[ωB97X-D3(BJ)] transition state of the gas-phase ligand exchange NbCp(CO)4 + AlCl3 → NbCl(CO)4 + AlCpCl2, singlet channel, step 1 out of 2: Al–C distance (bond formed in the reaction) = 2.08 angstrom, aluminum-carbon bond order from Mayer analysis for the bond that the reaction forms = 0.65
[ωB97X-D3(BJ)] the reactant complex of the gas-phase protolysis Al(CH3)(OH)2 + H2O → Al(OH)3 + CH4, singlet: scissile Al–C bond distance = 1.95 angstrom, MBO of the Al–C bond that breaks in the reaction = 1.07, scissile H–O bond distance = 0.97 angstrom, MBO of the H–O bond that breaks in the reaction = 0.94, Al–O distance (bond formed in the reaction) = 1.99 angstrom, aluminum-oxygen bond order from Mayer analysis for the bond that the reaction forms = 0.51